Computed values

Formula	Symmetry	Functional	Result
orthorhombic Er2AlSi2	#71	r²SCAN	density 7.06 g/cm³; energy above competing phases -6 meV/atom; states at Fermi level 0.43 per eV per atom
orthorhombic CoO2	#58	r2SCAN+U	density 6.03 g/cm³; states at Fermi level 0.021 per eV per atom
hexagonal NaBa7N2	#187	r2SCAN+rVV10	density 3.70 g/cm³; cohesive energy 3.00 eV/atom; states at Fermi level 0.43 per eV per atom
CuNi3O4	Cmmm	r²SCAN	density 6.88 g/cm³; cohesive energy 4.68 eV/atom